First-principles data

low-density amorphous InGaZnO<sub>4</sub> (4.75 g/cm³), O atom (bonded to 1 In, 1 Ga and 1 Zn; 3.06 Å from the defect) at an O vacancy holding one H (charge +1; as H on metal; the missing O was bonded to 2 In and 1 Zn; nearest metals In at 2.1 Å, Zn at 2.5 Å, In at 2.6 Å, Zn at 2.9 Å and Zn at 3.7 Å) by LAK on r2SCAN geometries (remark: such values missed their lab check; a learned potential made the glass) -> ¹⁷O NMR quadrupolar coupling parameter C_Q 5.13 MHz